Q: What does AK13 give for GaMg2PN4 in Pmn21 (biaxially strained by +0.8% in the (001) plane)?
A: The theoretical band gap is 3.5 eV.

Task: estimate the DFT-HSE06 result for Zn2HgMgSe4 in I-42m.
Answer: theoretical band gap 1.9 eV

Task: estimate the DD-r2SCANH result for BiAg2NaBr4Cl2 in P1.
Answer: theoretical band gap 4.4 eV

Q: What does DFT-PBEsol give for Li3Pb in Fm-3m (at 3 GPa)?
A: The theoretical band gap is 0.0 eV.

Q: What does HSE06+D3(BJ) give for TiZrHfS6 in P3m1 (uniaxially strained by +1.5% along [11-20], zero transverse strain)?
A: The theoretical band gap is 1.0 eV.

Task: estimate the DFT-HSE06 result for WGaScO6 in P-31c.
Answer: theoretical band gap 3.7 eV

Task: estimate the GW (G₀W₀@r2SCAN) result for InY5N6 in P2/m (biaxially strained by +1.6% in the (010) plane).
Answer: theoretical band gap 1.3 eV

Q: What does DFT-HSE06 give for cassiterite (tin dioxide) (+3% [001]/[110] shear strain)?
A: The theoretical band gap is 2.8 eV.
As measured, unstrained SnO2 (P42/mnm) has a band gap of 3.5 eV (approximate).